Computed values

[r2SCAN] NaAsS2 (Cc, monoclinic): unit-cell edge length a = 12.65 Å, lattice constant b = 5.776 Å, c lattice constant = 5.646 Å, theoretical density = 2.834 g/cm³, average distance from each atom to its closest neighbor = 2.384 Å, cell angle beta (conventional cell) = 113.0 deg; vs experiment: NaAsS2 (monoclinic, P21/c): density = 2.86 g/cm³ (directly measured density)
[HSE06] EuIn2O4I (P4/mmm, tetragonal) (remark: without LO-TO splitting): highest phonon wavenumber at q = 0 (without LO–TO splitting) = 567 cm⁻¹
[r2SCAN] Ga8Sb7As (F-43m): direction-averaged lattice contribution to the thermal conductivity at 300 K = 24.03 W m-1 K-1, mean κ_lat of the monoisotopic crystal at T = 300 K = 24.48 W m-1 K-1
[DSH] HfO2 (Pca2_1, orthorhombic), at 2.5 GPa: calculated lowest direct bandgap = 7.199 eV; vs experiment: HfO2 (phase not stated) at ambient pressure: smallest direct gap = 5.9 eV